DFT results

BEEF-vdW predicts that Te substituting for Se in rock-salt ScSe (Fm-3m) (1 in 16) has a substitution energy of 1.15 eV.